When a Pt atom occupying a Pd lattice site in tetragonal VPd2Ag (#123) (substituted fraction x = 1/16) is calculated with rVV10, the N(E) within ~0.4 eV of EF is 0.878 states/eV per atom. When rhombohedral NaCd4P3 (#166) is calculated with PBEsol, the volume per atom is 22 A^3/atom.